Calculated properties

crystal & case & functional & remark & log₁₀ of the reaction probability per gas-surface collision at 300 °C, without blocking by the layer \\
\hline
N2H4* → NH2NH* + H* on Mo(110) precovered with 1.7 C6H6/nm² & 1.75 nm² surface supercell & harmonic transition-state theory on rev-vdW-DF2 & this method missed its lab check on clean surfaces' barriers; any barrier to entering the layer is left out & 0.0 \\